Compound & Space group & System & Method & Lowest optical-branch frequency at the BZ center (negative for an imaginary mode) [cm⁻¹] \\
\hline
AlAsO$_4$ & P2$_1$ & on the lattice of AlPO4 & r2SCAN meta-GGA & 27.33 \\